formula & space group & system & method & remark & total energy per atom referenced to zero strain [meV/atom] \\
\hline
monoclinic Ge$_4$Si$_3$C & No. 8 & biaxial ε$_∥$ = -3.6%, (001) plane & DFT (r2SCAN) & doubtful & 31.16 \\